{"compound": "HgZnSeTe", "space_group": "#156", "system": "(11-20) surface plane, 6.5 Å slab", "method": "PBE+D3", "remark": "doubtful: it includes the strain energy of another functional's geometry", "surface energy γ [J m-2]": 0.4}